Calculated properties

Q: What does DFT (PBE) give for NbWV2O8 (P2/m) (uniaxial strain ε = -0.75% along [100])?
A: The calculated band gap is 0.00 eV.